DFT results

Sr2MgF6 (I4/mmm)
functional: HSE06
calculated band gap: 8.94 eV

LaSbTe (Pnma)
functional: r2SCAN+rVV10
formation energy: -1.50 eV per atom

LaAuPb (P63mc), no spin
functional: r²SCAN
volume: 27.3 Å³ per atom

RbSbS2 (P-1)
functional: PBE
density: 3.50 g/cm³
energy above competing phases: 15 meV/atom
cohesive energy: 3.13 eV/atom